Simulation summary

We ran r2SCAN+rVV10 on a surface In atom (bonded to 5 O, and to O of the adsorbate; 1.4 Å below the adsorbate-free surface's top heavy atom; one of 2 alike) beside the adsorbed product of the step OH* + EtOH → OEt* + H2O on hydroxylated bixbyite In2O3(111) substrate with 3.4 × 10¹⁴ bridging OH groups/cm² (surface coverage 0.56 nm⁻²) (remark: the product may have lower forms) and found that its shortest In-O bond distance is 2.16 Å, its length of the longest indium–oxygen bond is 2.29 Å and its interatomic distance of the In-O bond (substrate to adsorbate) is 2.28 Å.